Simulation summary

Q: What does transition-state theory on rev-vdW-DF2//r2SCAN+rVV10 (no better than guessing on published processes) give for the initial uptake of bis(ethylcyclopentadienyl)ruthenium after the inhibitor CF3COOH (100 Pa; a full layer wherever it stays) on pristine Ru(0001) compared with an amorphous Si3N4 surface carrying 4.3 NH2 and 4.3 NH groups per nm² (p_precursor = 10 Pa) (remark: this method missed its lab check on sticking probabilities; first steps on ideal surfaces, not a film's selectivity; one patch of a glass that a learned potential made; the slab has a lower form; this approach missed its lab check on selectivity; uptake on Si3N4 may be too high)?
A: The log10 of the uptake rate on Ru(0001) over that on Si3N4 (150 °C) is -4.4.